crystal & symmetry & method & volume per atom [Å3/atom] \\
\hline
Cu2Bi2O2SSe & P4mm & r²SCAN+D3(BJ) & 16.4 \\
La2Hf2O7 & C2/m & MACE-MPA-0+D3(BJ) (machine-learned potential) & 18.0 \\